DFT results

rev-vdW-DF2 run on Zr3NbSi4C8 (Pm), neutral Zr-on-Si antisite defect (site 4 of 4), simulation box of 32 atoms (remark: doubtful: the average over energy may be far from the value at the Fermi level itself, and can even change the other way) finished: density of states within about 0.4 eV of the Fermi level = 0.231 states/eV per atom
DFT-PBEsol run on Ag2Zn5Al (I4/mmm) finished: density of states within about 0.4 eV of the Fermi level = 0.291 states/eV per atom
hybrid DFT (HSE06) run on skutterudite SrPt4Ge12, substitutional Si on the Ge site, 8.33% Si-doped finished: density of states within about 0.4 eV of the Fermi level = 0.382 states/eV per atom
DFT (LDA) run on ZrTaCo2Ni2 (Imm2) (remark: doubtful: the average over energy may be far from the value at the Fermi level itself, and can even change the other way) finished: density of states within about 0.4 eV of the Fermi level = 1.190 states/eV per atom